First-principles data

## Pb2SeTe (P4mm), +1% uniaxial strain along [001], other dimensions held
r2SCAN results
energy difference ΔE with respect to the unstrained lattice: 0.612 meV per atom
σ_uniaxial (tensile > 0): 0.631 GPa

## Fe4 Ni3 Pt1 (C2/m), biaxially strained by -1% in the (001) plane
EAM (force field) results
energy difference ΔE with respect to the unstrained lattice: 2.397 meV per atom
direction-averaged in-plane stress σip (positive for tension): -3.480 GPa

## ordered HgSe₀.₂₅Te₀.₇₅ (P4̄3m), -3.6% axial strain along [111] at fixed cross-section
PBE+D3 results
energy difference ΔE with respect to the unstrained lattice: 4.671 meV per atom
σ_uniaxial (tensile > 0): -1.272 GPa

## Mg4SnGeSi2O12 (P1), +2% biaxial strain in the (100) plane, other dimensions held
PBEsol results
energy difference ΔE with respect to the unstrained lattice: 5.416 meV per atom
direction-averaged in-plane stress σip (positive for tension): 3.801 GPa

## Sr2HfSnO6 (I4/m), -1.5% biaxial strain in the (001) plane
PBEsol results
energy difference ΔE with respect to the unstrained lattice: 6.048 meV per atom
direction-averaged in-plane stress σip (positive for tension): -4.657 GPa

## H4 K1 N2 Rb1 (Pm), +1.5% axial strain along [100] at fixed cross-section
LDA results
energy difference ΔE with respect to the unstrained lattice: 0.187 meV per atom
σ_uniaxial (tensile > 0): 0.593 GPa

## Co1 Fe1 (Amm2), -1.5% axial strain along [001] at fixed cross-section
EAM (force field) results
energy difference ΔE with respect to the unstrained lattice: 2.695 meV per atom
σ_uniaxial (tensile > 0): -5.142 GPa

## stannite Cu₂ZnGeTe₄, biaxially strained by +2% in the (100) plane
PBE results
energy difference ΔE with respect to the unstrained lattice: 4.167 meV per atom
direction-averaged in-plane stress σip (positive for tension): 1.190 GPa

## Cu3 Ni3 Sn2 (Amm2), biaxially strained by +3.6% in the (001) plane, cell otherwise fixed
MACE-MPA-0 (machine-learned potential) results
energy difference ΔE with respect to the unstrained lattice: 28.04 meV per atom
direction-averaged in-plane stress σip (positive for tension): 8.237 GPa

## KLiTe (P4/nmm), -2% biaxial strain in the (001) plane
SevenNet-l3i5 (machine-learned potential) results
energy difference ΔE with respect to the unstrained lattice: 2.509 meV per atom
direction-averaged in-plane stress σip (positive for tension): -0.670 GPa

## ordered Ge₀.₅Si₀.₅O₂ (P6₃), biaxially strained by -1.5% in the (0001) plane
rigid-ion Morse (force field) results
remark: doubtful
energy difference ΔE with respect to the unstrained lattice: 4.273 meV per atom
direction-averaged in-plane stress σip (positive for tension): -1.650 GPa

## Nb1 O5 V1 (Cm), biaxially strained by -1.2% in the (001) plane
r2SCAN results
energy difference ΔE with respect to the unstrained lattice: 3.867 meV per atom
direction-averaged in-plane stress σip (positive for tension): -3.853 GPa

## Li2 O2 Pd1 (Immm), biaxially strained by +2% in the (100) plane
PET-OMat-S (machine-learned potential) results
energy difference ΔE with respect to the unstrained lattice: 4.008 meV per atom
direction-averaged in-plane stress σip (positive for tension): 2.948 GPa

## ordered W₀.₇₅Mo₀.₂₅O₃ (R3̄), biaxially strained by -1% in the (112̄0) plane
PBE results
energy difference ΔE with respect to the unstrained lattice: 1.848 meV per atom
direction-averaged in-plane stress σip (positive for tension): -1.192 GPa

## rutile GeO2 (P42/mnm), +2% biaxial strain in the (100) plane
rigid-ion Morse (force field) results
energy difference ΔE with respect to the unstrained lattice: 11.99 meV per atom
direction-averaged in-plane stress σip (positive for tension): 9.985 GPa

## 3C-SiC (F-43m), +2.4% uniaxial strain along [001]
rSCAN results
energy difference ΔE with respect to the unstrained lattice: 6.544 meV per atom
σ_uniaxial (tensile > 0): 8.676 GPa